Cs2MgSe2 in No. 72
functional: HSE06
computed electronic band gap: 3.32 eV

BaHgTe2 in P21/c
functional: r²SCAN+rVV10
bulk modulus B0: 23 GPa

double perovskite Ba2CdWO6 in Fm-3m
functional: r2SCAN
mean atomic volume: 14.6 Å³ per atom

SiC in No. 26
functional: HSE06
computed electronic band gap: 3.21 eV
observed: SiC (α (hexagonal), P63mc): band gap = 3.0 eV

AgPdF6 in P-1
functional: HSE06
computed lowest direct bandgap: 2.37 eV

Ta3W5Mo4(1 1 -1) in No. 12
functional: PBEsol
surface energy: 3.29 J/m^2

B2Se3 in Cc, (010) surface
functional: r2SCAN
surface energy: 0.44 J/m^2

In2Zr9N9 in No. 139, no spin
functional: r2SCAN
mean atomic volume: 14.0 Å³ per atom

W2TeSe3 in No. 194
functional: G₀W₀@r²SCAN (with r²SCAN's spin-orbit coupling added)
computed lowest direct energy gap at the G0W0 level including spin–orbit interaction: 1.31 eV
computed difference between the direct and fundamental band gaps (G0W0+SOC): 0.05 eV

Co2Ga2GeSb(01-12) in No. 160, no spin
functional: PBEsol
surface energy: 1.03 J/m^2

Sc2Ti4GeO13 in No. 8
functional: r2SCAN
computed lowest direct bandgap: 3.30 eV

brannerite-type ZnV2O6
functional: r²SCAN+U+rVV10
magnetic moment: 0.00 μB/atom

PaTaC2(10-14) in No. 166
functional: r2SCAN
surface energy: 1.67 J/m^2

cubic inverse perovskite Sr3GeO
functional: HSE06
computed lowest direct bandgap: 0.24 eV

Cs2ThRu4Si2P2(0 0 1) in No. 139
functional: r²SCAN+rVV10
vacuum work function: 2.30 eV

Zr3Ni in No. 121
functional: r2SCAN
formation energy from the elements: -0.18 eV per atom

PdPtIn2 in Fm-3m, (110) surface
functional: r2SCAN
vacuum work function: 4.59 eV

Zr4W3Mo3Re2(01-12) in No. 166
functional: r2SCAN
surface energy: 3.07 J/m^2

VOsIrZn in No. 129, hydrogen interstitial
functional: r2SCAN
single-atom hydrogen binding energy in the host: -1.11 eV
lattice volume expansion due to a single hydrogen interstitial: 3.9 Å3
Δμ_tot of the cell upon incorporation of a single H atom: 0.00 μB

La4Rh3Pt9 in No. 221
functional: r2SCAN
crystallographic density Dx: 14.74 g/cm³
energy above the convex hull of competing phases: 194 meV/atom
cohesion energy: 5.94 eV per atom
electronic DOS g(EF): 0.80 per eV per atom

Hf2Cu2Ga3 in No. 63
functional: r2SCAN
magnetic moment: 0.00 μB/atom

InGaN2 in No. 33
functional: r2SCAN
clamped-ion permittivity ε∞ computed with the r2SCAN functional: 6.64

Ba23ZnSb8(BO3)8 in P3m1, (11-20) surface
functional: r2SCAN
surface energy: 0.93 J/m^2

Ir3PdSi2 in P-4m2, (112) surface
functional: r2SCAN
vacuum work function: 5.08 eV

NaTh2Ga2Ge2N2 in No. 166
functional: r²SCAN+rVV10
mean atomic volume: 20.1 Å³ per atom

LiSi3As3 in No. 176
functional: r²SCAN+rVV10
bulk modulus B0: 24 GPa

Si2Se3S in No. 4
functional: G₀W₀@r²SCAN
computed Eg^QP (G₀W₀): 4.16 eV

OsIr2 in Immm
functional: r²SCAN+rVV10
formation energy from the elements: 0.00 eV per atom

Bi2S in No. 164
functional: r²SCAN+rVV10
formation energy from the elements: -0.20 eV per atom

Mg3Mn(BF4)8 in No. 12
functional: r²SCAN+rVV10
shear modulus μ: 21 GPa
modulus of elasticity: 49 GPa

VNiSi(1 0 1) in No. 62
functional: r2SCAN
surface energy: 2.52 J/m^2

GeSi in Pnma
functional: HSE06
computed lowest direct bandgap: 0.83 eV
computed band gap with SOC: 0.78 eV
observed: Si0.5Ge0.5 (alloy, amorphous): optical gap = 1.45 eV (film, hydrogenated a-Si,Ge:H, about 50 at.% Ge, glow discharge, Tauc plot)